compound, symmetry, system, theory, result
TiPt4Pd3Si8, Pm, "Ga_{Pt} (site 3 of 4), 1 in 8", PBEsol, density of states within about 0.4 eV of the Fermi level 0.365 states/eV per atom
Sb8Te3, C2/m, "neutral Sb interstitial, 33-atom cell", rVV10, density of states within about 0.4 eV of the Fermi level 0.333 states/eV per atom
Ni9Sn2Sb, P4/mmm, "Fe substituting for Ni (site 4 of 4), 1 in 36", r2SCAN+rVV10, density of states within about 0.4 eV of the Fermi level 0.624 states/eV per atom; spin polarisation near the Fermi level -3.91 %; net spin moment of the cell 2.177 μB; largest spin moment on one atom 2.786 μB
PdSnTe4, P2/m, "Sn_{i}^{×}, 24-atom cell", MS0, density of states within about 0.4 eV of the Fermi level 0.467 states/eV per atom